According to r2SCAN on HSE06 geometries, interstitial Zr (Zr_i) in monoclinic ZrO2 (P21/c, no. 14) (charge +1, spin 1/2, about C1 symmetry, nucleus: Zr with 7 O at 2.13 to 2.29 Å and 1 Zr at 2.76 Å, 2.76 Å from the atom with the most spin) (remark: hardly checked against measurements for such a metal; the orbital term is left out, and may be large; the isotropic part lacks core polarization; in a test radical the isotropic part was over 25% off the all-electron value) has a b(⁹¹Zr) (axial hf coupling, A∥ = a + 2b) of -12.9 MHz.
At the HSE level, a missing O atom (v_O) in ordered Hf0.5Zr0.5O2 (Pc, no. 7) (polar orthorhombic phase, Hf and Zr in alternate (001) planes, charge -1, spin 1/2, on the O site with 2 Hf and 2 Zr at a mean 2.19 Å, about C1 symmetry, nucleus: Zr with 6 O at 2.10 to 2.26 Å, 3.33 Å from the atom with the most spin) (remark: hardly checked against measurements for such a metal; the orbital term is left out, and may be large; the isotropic part lacks core polarization) shows a b(⁹¹Zr) (axial hf coupling, A∥ = a + 2b) of -6.60 MHz.